Compound  Space group  Functional  Result
orthorhombic Sr3SnAs4  Pnma  r2SCAN+rVV10  electron occupation of the 5s subshell per tin atom 1.3; band center ε_5s − E_VBM of occupied Sn states -8.20 eV; electron occupation of the 5p subshell per tin atom 2.4; electron occupation of the 4s subshell per arsenic atom 1.7; band center ε_4s − E_VBM of occupied As states -10.25 eV; electron occupation of the 4p subshell per arsenic atom 4.2
orthorhombic zinc hypophosphite  Pmma  r2SCAN+rVV10  electron occupation of the 3d subshell per zinc atom 10; band center ε_3d − E_VBM of occupied Zn states -3.62 eV; electron occupation of the 1s subshell per hydrogen atom 1.0; band center ε_1s − E_VBM of occupied H states -4.19 eV; electron occupation of the 3p subshell per phosphorus atom 1.9; band center ε_3p − E_VBM of occupied P states -5.19 eV
monoclinic Co2PdNb4Se12  C2/m  r2SCAN+rVV10  electron occupation of the 3d subshell per cobalt atom 7.8; EF-referenced center of mass of the occupied Co 3d partial DOS -1.82 eV; electron occupation of the 4d subshell per palladium atom 8.9; EF-referenced center of mass of the occupied Pd 4d partial DOS -2.96 eV; electron occupation of the 4d subshell per niobium atom 4.1; electron occupation of the 4p subshell per selenium atom 4.3
La7AsBr12  R-3  r2SCAN+rVV10  electron occupation of the 4p subshell per arsenic atom 3.4; EF-referenced center of mass of the occupied As 4p partial DOS -2.92 eV; electron occupation of the 4p subshell per bromine atom 5.3; EF-referenced center of mass of the occupied Br 4p partial DOS -5.08 eV
orthorhombic Sr3Zn4  Immm  r2SCAN meta-GGA  electron occupation of the 3d subshell per zinc atom 10; EF-referenced center of mass of the occupied Zn 3d partial DOS -7.35 eV
rhombohedral Sr3HgPtO6  R-3c  r2SCAN meta-GGA  electron occupation of the 5d subshell per mercury atom 9.9; band center ε_5d − E_VBM of occupied Hg states -6.07 eV; electron occupation of the 5d subshell per platinum atom 7.6; band center ε_5d − E_VBM of occupied Pt states -3.84 eV; electron occupation of the 2p subshell per oxygen atom 5.1; band center ε_2p − E_VBM of occupied O states -2.78 eV
rhombohedral PdTi3Te6  R-3  r2SCAN meta-GGA  electron occupation of the 4d subshell per palladium atom 9.3; EF-referenced center of mass of the occupied Pd 4d partial DOS -3.10 eV; electron occupation of the 3d subshell per titanium atom 2.9; EF-referenced center of mass of the occupied Ti 3d partial DOS -2.37 eV; electron occupation of the 5s subshell per tellurium atom 1.8; EF-referenced center of mass of the occupied Te 5s partial DOS -11.64 eV
rhombohedral Ba4Mn3TiO12  R-3m  r2SCAN+U  electron occupation of the 5p subshell per barium atom 5.9; band center ε_5p − E_VBM of occupied Ba states -10.29 eV; electron occupation of the 3d subshell per manganese atom 4.8; band center ε_3d − E_VBM of occupied Mn states -3.69 eV; electron occupation of the 3d subshell per titanium atom 2.0; band center ε_3d − E_VBM of occupied Ti states -2.97 eV
tetragonal LaAuSe  P4/nmm  r2SCAN+rVV10  electron occupation of the 5d subshell per lanthanum atom 1.9; electron occupation of the 4f subshell per lanthanum atom 0.2; EF-referenced center of mass of the occupied La 4f partial DOS -2.76 eV; electron occupation of the 5d subshell per gold atom 9.7; EF-referenced center of mass of the occupied Au 5d partial DOS -4.24 eV; electron occupation of the 4p subshell per selenium atom 4.5
monoclinic In3UCl7  Cm  r2SCAN+U  electron occupation of the 3p subshell per chlorine atom 5.3; band center ε_3p − E_VBM of occupied Cl states -3.00 eV
CsPdRu2O8  C2/m  r2SCAN meta-GGA  electron occupation of the 2p subshell per oxygen atom 4.7; band center ε_2p − E_VBM of occupied O states -4.52 eV
CsGdMnO3  Cmcm  r2SCAN+U  electron occupation of the 3d subshell per manganese atom 5.2; band center ε_3d − E_VBM of occupied Mn states -3.21 eV; electron occupation of the 2p subshell per oxygen atom 5.1; band center ε_2p − E_VBM of occupied O states -2.95 eV
tetragonal Sr2Rh4InGe3  P-4m2  r2SCAN meta-GGA  electron occupation of the 4d subshell per rhodium atom 8.5; EF-referenced center of mass of the occupied Rh 4d partial DOS -2.60 eV; electron occupation of the 5s subshell per indium atom 1.2; EF-referenced center of mass of the occupied In 5s partial DOS -6.00 eV; electron occupation of the 5p subshell per indium atom 2.0; EF-referenced center of mass of the occupied In 5p partial DOS -3.43 eV
tetragonal Ru2TiSn  P4/mmm  r2SCAN meta-GGA  electron occupation of the 5p subshell per tin atom 2.7; EF-referenced center of mass of the occupied Sn 5p partial DOS -4.66 eV
triclinic Cu4W3MoO16  P1  r2SCAN+U  electron occupation of the 2p subshell per oxygen atom 4.9; band center ε_2p − E_VBM of occupied O states -2.88 eV
monoclinic TlPb2YCl8  P2/m  r2SCAN+rVV10  electron occupation of the 4d subshell per yttrium atom 1.6; electron occupation of the 3p subshell per chlorine atom 5.5; band center ε_3p − E_VBM of occupied Cl states -2.12 eV
trigonal Rb2MnFeH6  P-3m1  r2SCAN meta-GGA  electron occupation of the 1s subshell per hydrogen atom 1.4; band center ε_1s − E_VBM of occupied H states -4.07 eV
triclinic NbSbF10  P-1  r2SCAN+rVV10  electron occupation of the 4d subshell per niobium atom 2.2; band center ε_4d − E_VBM of occupied Nb states -3.30 eV; electron occupation of the 5s subshell per antimony atom 0.6; band center ε_5s − E_VBM of occupied Sb states -6.93 eV; electron occupation of the 5p subshell per antimony atom 0.8; band center ε_5p − E_VBM of occupied Sb states -3.48 eV
triclinic BiVS2  P-1  r2SCAN meta-GGA  electron occupation of the 6s subshell per bismuth atom 1.9; EF-referenced center of mass of the occupied Bi 6s partial DOS -10.92 eV; electron occupation of the 6p subshell per bismuth atom 2.7; electron occupation of the 3d subshell per vanadium atom 3.7; EF-referenced center of mass of the occupied V 3d partial DOS -2.18 eV; electron occupation of the 3p subshell per sulfur atom 4.7
tetragonal RbPdVS4  I4/mcm  r2SCAN+rVV10  electron occupation of the 3p subshell per sulfur atom 4.5; band center ε_3p − E_VBM of occupied S states -2.48 eV
Ag2HgGeS4  Pc  r2SCAN meta-GGA  electron occupation of the 4p subshell per germanium atom 2.2; electron occupation of the 3p subshell per sulfur atom 4.8; band center ε_3p − E_VBM of occupied S states -2.99 eV
Cs4TlCl6  R-3  r2SCAN+rVV10  electron occupation of the 5p subshell per cesium atom 6.0; band center ε_5p − E_VBM of occupied Cs states -7.17 eV; electron occupation of the 6s subshell per thallium atom 1.5; band center ε_6s − E_VBM of occupied Tl states -4.46 eV; electron occupation of the 6p subshell per thallium atom 1.1; electron occupation of the 3p subshell per chlorine atom 5.7
hexagonal ScMgZn  P-62m  r2SCAN meta-GGA  electron occupation of the 3d subshell per scandium atom 2.1; EF-referenced center of mass of the occupied Sc 3d partial DOS -1.18 eV; electron occupation of the 3d subshell per zinc atom 10; EF-referenced center of mass of the occupied Zn 3d partial DOS -7.22 eV
AuSb(PO4)2  C2/m  r2SCAN meta-GGA  electron occupation of the 5d subshell per gold atom 9.6; band center ε_5d − E_VBM of occupied Au states -0.79 eV; electron occupation of the 5s subshell per antimony atom 0.7; band center ε_5s − E_VBM of occupied Sb states -12.00 eV; electron occupation of the 5p subshell per antimony atom 1.1; band center ε_5p − E_VBM of occupied Sb states -8.60 eV
monoclinic HfTi2NiPd3As4  Pm  r2SCAN meta-GGA  electron occupation of the 4d subshell per palladium atom 9.2; EF-referenced center of mass of the occupied Pd 4d partial DOS -3.75 eV; electron occupation of the 4s subshell per arsenic atom 1.6; EF-referenced center of mass of the occupied As 4s partial DOS -12.11 eV; electron occupation of the 4p subshell per arsenic atom 3.8; EF-referenced center of mass of the occupied As 4p partial DOS -4.24 eV
tetragonal Sr4Ti3VO12  I4/mmm  r2SCAN+U  electron occupation of the 3d subshell per titanium atom 1.9; band center ε_3d − E_VBM of occupied Ti states -4.53 eV; electron occupation of the 3d subshell per vanadium atom 2.9; band center ε_3d − E_VBM of occupied V states -3.82 eV; electron occupation of the 2p subshell per oxygen atom 5.1; band center ε_2p − E_VBM of occupied O states -3.47 eV
monoclinic SbO2F  Cc  r2SCAN meta-GGA  electron occupation of the 2p subshell per fluorine atom 5.6; band center ε_2p − E_VBM of occupied F states -4.00 eV
monoclinic C8H6BrN3S  P21/c  r2SCAN+rVV10  electron occupation of the 2p subshell per carbon atom 2.7; band center ε_2p − E_VBM of occupied C states -5.48 eV; electron occupation of the 1s subshell per hydrogen atom 0.6; band center ε_1s − E_VBM of occupied H states -6.84 eV; electron occupation of the 2p subshell per nitrogen atom 3.6; band center ε_2p − E_VBM of occupied N states -4.99 eV
C6H4N2O5  P212121  r2SCAN+rVV10  electron occupation of the 2p subshell per nitrogen atom 2.2; band center ε_2p − E_VBM of occupied N states -7.29 eV
triclinic Cs2PbCo3F12  P-1  r2SCAN+U  electron occupation of the 5p subshell per cesium atom 6.0; band center ε_5p − E_VBM of occupied Cs states -6.75 eV; electron occupation of the 6s subshell per lead atom 1.9; band center ε_6s − E_VBM of occupied Pb states -5.65 eV; electron occupation of the 6p subshell per lead atom 0.6; band center ε_6p − E_VBM of occupied Pb states -4.65 eV
orthorhombic Zr5Sn2Ge2  Cmce  r2SCAN meta-GGA  electron occupation of the 4s subshell per germanium atom 1.3; EF-referenced center of mass of the occupied Ge 4s partial DOS -9.10 eV; electron occupation of the 4p subshell per germanium atom 3.0; EF-referenced center of mass of the occupied Ge 4p partial DOS -3.08 eV
monoclinic AgMg5Se6  C2/m  r2SCAN meta-GGA  electron occupation of the 4d subshell per silver atom 9.7; EF-referenced center of mass of the occupied Ag 4d partial DOS -3.63 eV; electron occupation of the 4p subshell per selenium atom 5.3; EF-referenced center of mass of the occupied Se 4p partial DOS -2.34 eV